Calculations on AsAuCa (space group No. 189) with HSE12 (remark: doubtful: it includes the strain energy of another functional's geometry) yield a total-energy difference E − E_P-6m2 of 12.20 meV/atom.